Relaxed structures from a DFT study of the aqueous cleavage of the Si-O bond of Si(C2H5)(CH3)2-OSiH3 (a cluster model of a silylated oxide or low-k film) by water; 3 further explicit waters

They can include metastable forms and fragments. Learned potentials proposed many of the starting structures.

The reactants' complex (4 C, 22 H, 5 O and 2 Si atoms, singlet), relaxed in B3LYP-D4 in a continuum of water:
33
pbc="F F F"
C 0.792 0.253 2.077
C 0.962 -0.607 0.816
Si -0.608 -1.417 0.208
C -1.346 -2.554 1.489
C -0.34 -2.289 -1.414
O -1.713 -0.175 -0.079
Si -3.118 0.394 0.567
O 0.926 3.242 -0.032
O 3.242 2.007 -0.844
O 1.829 0.692 -2.817
O -0.53 1.75 -1.807
H 1.734 0.749 2.363
H 0.463 -0.351 2.939
H 0.036 1.041 1.928
H 1.707 -1.405 0.99
H 1.364 0.003 -0.011
H -0.654 -3.386 1.7
H -2.298 -2.987 1.137
H -1.537 -2.026 2.437
H 0.415 -3.085 -1.303
H -1.274 -2.752 -1.773
H 0.015 -1.588 -2.186
H -3.43 1.677 -0.104
H -4.224 -0.569 0.338
H -2.972 0.619 2.026
H 0.326 2.728 -0.631
H 0.673 2.975 0.865
H 2.455 2.47 -0.461
H 3.539 1.402 -0.147
H 1.871 -0.264 -2.665
H 2.409 1.087 -2.12
H -0.964 1.057 -1.269
H 0.251 1.307 -2.218

The products' complex (4 C, 22 H, 5 O and 2 Si atoms, singlet), relaxed in B3LYP-D4 in a continuum of water:
33
pbc="F F F"
C -1.73 -0.165 -1.469
C -1.751 -0.357 0.055
Si -0.4 -1.461 0.74
C -0.591 -1.625 2.59
C -0.371 -3.127 -0.094
O 1.157 1.846 1.094
Si 0.71 2.42 2.58
O 1.437 1.595 -3.114
O 1.099 -0.777 0.395
O 0.176 2.908 -1.105
O 2.05 -0.88 -2.146
H -0.77 0.254 -1.809
H -2.525 0.52 -1.807
H -1.872 -1.121 -1.999
H -2.721 -0.78 0.375
H -1.672 0.62 0.564
H -0.57 -0.639 3.084
H 0.217 -2.239 3.02
H -1.553 -2.103 2.839
H -1.326 -3.655 0.064
H 0.437 -3.758 0.311
H -0.215 -3.027 -1.18
H 1.395 1.572 3.581
H 1.123 3.836 2.751
H -0.76 2.328 2.771
H 2.274 2.012 -3.369
H 0.629 2.439 -1.856
H 1.197 0.17 0.666
H 1.7 -0.88 -1.218
H 0.768 2.269 0.268
H -0.76 2.672 -1.19
H 1.685 0.69 -2.788
H 1.532 -1.558 -2.606

A reactant or product on its own (4 C, 12 H, 1 O and 1 Si atoms, singlet), relaxed in B3LYP-D4 in a continuum of water:
18
pbc="F F F"
C 0.604 -1.699 1.425
C -0.319 -0.486 1.227
Si -0.287 0.252 -0.496
C -1.538 1.62 -0.669
C 1.434 0.839 -0.923
O -0.768 -0.917 -1.611
H 1.66 -1.438 1.244
H 0.349 -2.518 0.731
H 0.536 -2.105 2.448
H -1.364 -0.761 1.46
H -0.052 0.316 1.94
H -2.554 1.262 -0.439
H -1.302 2.445 0.024
H -1.541 2.029 -1.693
H 1.463 1.279 -1.934
H 2.159 0.009 -0.891
H 1.769 1.608 -0.207
H -0.25 -1.735 -1.636
